Computed values

NH2/Ru(0001) precovered with cod at a density of 1.3 nm⁻², 1.59 nm² cell, cod: 1,5-cyclooctadiene by rev-vdW-DF2 => shortest bond from adsorbate N to surface Ru 2.11 Å, N-H bond length within the adsorbate 1.02 Å
the aqueous cleavage of the Si-O bond of SiF3-OSiH3 (a cluster model of SiO2) by HF2⁻, 2 further explicit waters, etchant at 1 mol/L, associative path by r2SCAN-D4/SMD//B3LYP-D4 (remark: this method missed its lab check; rough, as its top isn't a saddle) => Gibbs energy barrier at 25 °C (largest rise from the reactants or any minimum reached first) 23.7 kJ/mol, log10 of the Eyring rate per bond in s⁻¹ (25 °C, 1 mol/L of etchant) 8.6
regular O atom near the interface of SiO2 on 4H-SiC(1-100), 1.3 Å into the amorphous SiO2 from interface 2, total charge +1, reaction: H in a bond of the channel → H on the interface's O by r2SCAN meta-GGA (remark: one path at one site in one model; the bonds that change differ from those named; not checked against measurements) => forward barrier 0.93 eV, reverse barrier 1.67 eV, reaction energy (final less initial state) -0.74 eV
bulk AlP (F-43m) in which Ge substitutes for 6.25% of the Al (N_Ge = 1.5×10²¹ cm⁻³), periodically doped with neutral impurities, r2SCAN cell parameters from before doping, excluding SOC by HSE06 on r2SCAN geometries (remark: not checked against measurements; one dopant per cell can't show mixed charge states) => number of free electrons per dopant 1
a 6-atom Mg cluster on bare β-Mo2N(001), lowest flat-lying form by GGA-PBEsol => shortest Mg-Mg distance within the cluster 3.01 Å, shortest distance to a surface N atom 2.11 Å, net Bader charge on the cluster 5.95 e, net Hirshfeld spin moment on the cluster 0.0 μB, adhesion energy against the free cluster frozen in this shape (positive if bound) 11.52 eV
amorphous indium gallium zinc oxide with an atomic ratio of In:Ga:Zn = 1:3:6, O atom (bonded to 2 Ga and 1 Zn; 2.64 Å from the defect) at an O vacancy with one H 3.7 Å away (charge -1; as H on metal; the missing O was bonded to 1 Ga and 3 Zn; the metals nearest to the vacant site are Ga at 1.3 Å, Ga at 1.7 Å, Zn at 2.3 Å, Zn at 3.3 Å and Zn at 3.4 Å) by r2SCAN meta-GGA (remark: not checked against measurements; a learned potential made the glass; metals trap two of the electrons, and in HSE06 such forms are almost never as stable as charge +1; without the cell's charged background, about 0.2 eV higher per unit of positive charge; with the core hole its sign may differ) => initial-state O 1s binding-energy shift (relative to its element's mean in the defect-free film) 0.03 eV, initial-state O 1s binding-energy shift (relative to the same atom without the defect) 0.14 eV
hydroxylated α-cristobalite SiO2(101) (single silanols, 4.9 OH/nm²), band of the antisymmetric N-C stretch of CH3 bonded to N (mixed with the rock of CH3 bonded to N; 3 modes per cell) at the reacting site before the step O-Mo(NMe2)3* → O-MoH(NMe2)2* + MeN=CH2 (earlier: Mo(NMe2)4 binds at O-H and loses NMe2 as HNMe2), in-plane cell area of 1.6 nm² by r2SCAN+rVV10 (remark: not checked against measurements) => infrared intensity (per cell, field normal to the surface) 14 km/mol
single tungsten adatom on Cu(100) whose surface layer is a quarter Zn by r2SCAN+rVV10 (remark: the adatom is metastable, as it's lower once it enters or rearranges the surface; functionals disagree on its spin; the added element's arrangement is assumed) => energy change on exchange with a surface atom -1.517 eV
fluorine-terminated m-HfO2(-111) with a F surface density of 18.3 nm⁻², reaction Hf(SCH3)4* → Hf vacancy + Hf(SCH3)4(g) at a top Hf atom (originally bonded to 6 F; already out on the surface, 6.3 Å from its lattice site), on a reconstructed surface, cell area 1.31 nm² by rev-vdW-DF2//r2SCAN+rVV10 (remark: not checked against measurements; includes a rearrangement of the surface; the surface has many rebuilt forms, and lower ones may exist; the surface is metastable, as it has a lower form) => desorption energy of the etch product 3.07 eV
Cu_Ga with added H near the a-HfO2/a-InGaZnO4 interface, 3.1 angstroms inside the InGaZnO4 (amorphous) from interface 1 by HSE06 hybrid DFT (remark: one site in one model; this method missed its lab check) => isotropic Cu-63 hyperfine coupling of the atom with the most spin (charge state 0) -384.1 MHz
bilayer of GaSe-type Ga2SSe (S-Ga-Ga-Se from the bottom) in AbbA BaaB stacking, stacking listed bottom to top, anions in uppercase by DFT-LDA (remark: not checked against measurements) => interlayer spacing between the facing atomic planes 3.101 Å, electrostatic potential step (vacuum above minus below) 411.3 mV, interlayer shear mode of rigid layers 14.2 cm-1, interlayer breathing mode of rigid layers 27.9 cm-1
bare β-Si3N4(0001), surface Si atom (bonded to 3 N, and to N of the adsorbate; 0.2 Å below the adsorbate-free surface's top heavy atom) beside reacted SiH3(NMe2) (split into C2H8NSi (on N and Si) and H (on Si)), coverage 0.67 per nm² by HSE06 ΔSCF on r2SCAN+rVV10 geometries (remark: its lab check passed, but had no case like this; the surface is metastable, as it has a lower form; other products may be lower) => core-level Si 2p3/2 binding energy (from the vacuum level of the adsorbate-free surface, calibrated to one measured line) 107.10 eV, core-level Si 2p3/2 binding-energy shift (relative to the substrate's own line) 0.28 eV
non-crystalline In-Zn oxide of metal composition In:Zn = 1:1, Zn atom (neighbours O at 1.88, 1.90 and 2.03 Å; H at 1.65 Å; nearest metal Zn at 2.90 Å; 1.65 Å from the defect) at an O vacancy holding one H (charge +1; as H on metal; the missing O was bonded to 1 In and 2 Zn; nearest metals Zn at 1.8 Å, In at 2.1 Å, Zn at 2.4 Å, Zn at 3.4 Å and Zn at 3.5 Å) by LAK on r2SCAN geometries (remark: such values missed their lab check; a learned potential made the glass; the structure isn't a minimum in HSE06) => quadrupole coupling C_Q of ⁶⁷Zn -21.0 MHz, field-gradient asymmetry η 0.83
SiHCl3* dissociation into SiCl3* and H* on the Si-terminated (112) surface of tetragonal WSi2 with 14.5 preadsorbed F atoms per nm², in-plane cell area 1.24 nm² by optB88-vdW//rev-vdW-DF2 (remark: the same calculation in rev-vdW-DF2 missed its lab check on clean surfaces' barriers; the layer has a lower arrangement that the search missed; the surface itself rearranges; counts from the reactant's rearranged layer; may include a further rebuilding of the surface; the barrier may be too low, as DFT didn't follow the whole path) => energy of the transition state relative to the gas-phase reactant 1.23 eV
hydrogen-passivated germanium (110) surface, reaction SiH3CH3(g) + H* → SiH2CH3* + H2(g) (exchange with a surface group; the two bonds swap partners) at a surface Ge atom, A = 1.36 nm² per surface cell by ωB97M-V//r2SCAN+rVV10 (remark: not checked against measurements) => adsorption energy before reaction (negative if bound) -0.24 eV, reaction energy (from the separated reactants to the separated products) -0.25 eV, reaction energy (from the separated reactants to the adsorbed products, before desorption) -0.29 eV, desorption energy of the gaseous product 0.04 eV
near-interface O vacancy with added NH, for a-HfO2 on a-InGa3Zn2O8, 0.7 angstroms inside the InGa3Zn2O8 (amorphous) from interface 1 by HISS (remark: one site in one model; the passivant doesn't stay bonded at the defect; the defect moves or rebonds away from this site; includes a wider rearrangement of the stack; the same calculation in HSE06 missed its lab check) => transition level above valence band of amorphous InGa3Zn2O8 (+6/+5) 2.59 eV
HCOOH(ads) → COOH(ads) + H(ads) on Rh(211) with 1.7 nm⁻² of preadsorbed hexafluoroacetylacetonate, 1.78 nm² cell, hfac: hexafluoroacetylacetonate by harmonic transition-state theory on RPBE//rev-vdW-DF2 (remark: the layer has a lower arrangement that the search missed; the search may have missed a lower arrangement of the layer; any barrier to entering the layer is left out; the saddle is mainly another motion than the bond's breaking) => log10 of the reaction probability per collision from the gas (300 °C, if the layer doesn't block it) -6.7
Re5/Ti(0001), lowest-energy flat-lying configuration by GGA-PBEsol (remark: the program warned about an electronic state; the slab's magnetism may be an artefact) => shortest Re-Re distance within the cluster 2.48 Å, shortest distance to a surface Ti atom 2.38 Å, net Hirshfeld spin moment on the cluster 0.0 μB, adhesion energy against the free cluster frozen in this shape (positive if bound) 23.15 eV
wurtzite AlN in P6_3mc, No. 186, Hf dopant on an Al site next to a Ge dopant on an Al site, charge +1, spin 1/2, about C1 symmetry, nucleus: Hf with 4 N at 2.02 to 2.08 Å, part of the defect, 2.89 Å from the atom with the most spin by DD-PBE0 on HSE06 geometries (remark: this charge is never the stable one; the isotropic part lacks core polarization) => isotropic ¹⁷⁷Hf hyperfine coupling a 54.4 MHz, axial ¹⁷⁷Hf hyperfine coupling b (A∥ = a + 2b) 18.7 MHz
luzonite Ga0.75Al0.25As in P-43m, No. 215, In dopant on a Ga site, ordered alloy, chemical potentials referenced to the elemental phases by HSE06 hybrid DFT (remark: not checked against measurements) => formation energy with Fermi level in mid gap 0.38 eV, most stable charge with Fermi level in mid gap 0.00 e, formation energy with Fermi level at valence band top (charge 0) 0.38 eV
amorphous Al2O3 capacitor with TaN(001) electrodes and 4.8 excess O atoms per nm², O atom (bonded to 1 Si at 1.69 Å, 1 Al at 1.84 Å and 1 Ta at 2.23 Å; bonded to the added Si; 2.1 Å into the amorphous Al2O3 from the electrode's outer plane) at Si on Al's site (2.9 Å into the amorphous Al2O3 from the electrode's outer plane) in a stack by PBEsol ΔSCF on r2SCAN geometries (remark: atoms' shifts narrowly missed their lab check; one small model of the interface; the stack has a lower, rebuilt form) => core-level O 1s binding-energy shift (relative to the same atom without the defect) 0.86 eV, initial-state part of the O 1s shift (relative to the same atom without the defect) 0.67 eV, final-state (screening) part of the O 1s shift (relative to the same atom without the defect) 0.19 eV
non-crystalline In-Zn oxide of metal composition In:Zn = 2:1, O atom (bonded to 3 In and 1 Zn; 2.81 Å from the defect) at an O vacancy (charge +2; the missing O was bonded to 2 In and 2 Zn; nearest metals Zn at 2.0 Å, In at 2.2 Å, Zn at 2.3 Å, In at 2.4 Å and In at 3.6 Å) by r2SCAN meta-GGA (remark: such values missed their lab check; a learned potential made the glass; includes a lasting rearrangement of the glass) => quadrupole coupling C_Q of ¹⁷O 3.29 MHz, field-gradient asymmetry η 0.29
amorphous indium gallium zinc oxide with an atomic ratio of In:Ga:Zn = 1:1:4, 84 O atoms, defect-free, melt-quenched sample 5 by HSE06 on r2SCAN geometries (remark: such values missed their lab check; a learned potential made the glass) => mean size of the quadrupole coupling C_Q of ¹⁷O (over all) 3.32 MHz, mean size of the quadrupole coupling C_Q of ¹⁷O (over the 27 bonded to 3 metals) 4.68 MHz, mean size of the quadrupole coupling C_Q of ¹⁷O (over the 57 bonded to 4 metals) 2.68 MHz
Al2Ti in Cmmm, No. 65, random substitution of aluminum by titanium, starting from ferromagnetic order, with defects on 9% of aluminum positions, or 6.2 out of 100 sites in the crystal by GGA-PBEsol (remark: relaxed without spin) => typical distance from Ti to the nearest Ti 2.82 Å, typical distance from Ti to the nearest Al 2.73 Å, typical distance from Al to the nearest Al 2.75 Å
TS of the protolysis Ti(CH3)Cl3(g) + CH3CH(CH3)OH(g) → Ti(CH3CH(CH3)O)(CH3)Cl2(g) + HCl(g), on the S = 0 spin surface by ωB97X-D3(BJ) => magnitude of the imaginary frequency 651 cm-1, total Hirshfeld charge on the first reactant's atoms -0.10 e
cyclo[C(CH2CH3)(SiI2)CHCHCHCH](ads) → cyclo[C(CH2CH3)(SiI)CHCHCHCH](ads) + I(ads) on Ni/Si-terminated NiSi(010), axes ordered b < a < c by harmonic transition-state theory on rev-vdW-DF2 (remark: this method missed its lab check on barriers) => log10 of the forward rate constant in s⁻¹ (200 °C) 9.7, log10 of the forward rate constant in s⁻¹ (300 °C) 10.2, log10 of the forward rate constant in s⁻¹ (400 °C) 10.5, log10 of the backward rate constant in s⁻¹ (300 °C, per site at unit coverages) 7.1
an O dangling bond (backed by one Si) near the interface of SiO2 on Si(001) (model 3), 5.3 Å into the amorphous SiO2 from interface 1, total charge 0, reaction: O-H + H′2 → O-H′ + HH′ by RPBE (remark: one path at one site in one model; the same calculation in HSE06 missed its lab check) => forward barrier 2.61 eV
layered hexagonal (held flat) AlN with Sr on 8.33% of the cation sites and Hf on 8.33% of the cation sites, stress-free, one quasi-random Al40Sr4Hf4N48 cell by r2SCAN+rVV10 (remark: not checked against measurements) => lattice constant a 3.405 Å, lattice constant c 4.342 Å
amorphous SiO2 layer on beta-Ga2O3(-201), O vacancy (charge 0; 1.3 Å into the amorphous SiO2 from the interface; nearest its centre are O at 1.8 Å, Si at 2.6 Å and O at 2.6 Å) in a stack by PBEsol on HSE06 geometries (remark: atoms' shifts narrowly missed their lab check; one small model of the interface) => initial-state O 1s binding-energy shift caused by the defect (one atom 1.8 Å from the defect's centre) -2.10 eV, initial-state Si 2p binding-energy shift caused by the defect (one atom 2.6 Å from the defect's centre) -1.79 eV, initial-state O 1s binding-energy shift caused by the defect (one atom 2.6 Å from the defect's centre) 0.30 eV, initial-state Si 2p binding-energy shift caused by the defect (one atom 2.9 Å from the defect's centre) 0.25 eV, initial-state O 1s binding-energy shift caused by the defect (one atom 3.0 Å from the defect's centre, the 3rd highest in value of 3 sorts there) -0.74 eV, initial-state O 1s binding-energy shift caused by the defect (one atom 3.0 Å from the defect's centre, the 2nd highest in value of 3 sorts there) -0.59 eV
amorphous In-Ga-Zn oxide (In:Ga:Zn = 2:3:1), O atom (bonded to 3 In and 1 Zn; 2.58 Å from the defect) at an O vacancy (charge +2; the missing O was bonded to 2 In, 1 Ga and 1 Zn; nearest metals In at 2.3 Å, In at 2.6 Å, Zn at 2.7 Å, Ga at 2.7 Å and In at 3.4 Å) by r2SCAN meta-GGA (remark: such values missed their lab check; a learned potential made the glass) => quadrupole coupling C_Q of ¹⁷O -1.78 MHz, field-gradient asymmetry η 0.74
an extra Rh atom in amorphous ZrO2, charge +1, mean over cells by PBEsol on r2SCAN geometries (remark: not checked against measurements; a learned potential made the glass; a lower path may be missing) => barrier to migrate 10 Å from its lowest site 2.39 eV
P63mc 4H-SiC with 2.78% Mn occupancy of the Si sublattice (1.3×10²¹ cm⁻³), uncharged dopants in a regular array, each on a quasi-cubic site next to 4 carbon atoms, r2SCAN lattice as before doping, 3m symmetry at the dopant, SOC ignored by LAK on r2SCAN geometries (remark: not checked against measurements; another form is close in energy, and other methods may prefer it) => magnetic moment per dopant 3 μB, magnetic moment on Mn 3.06 μB, magnetic moment on Mn's neighbors -0.29 μB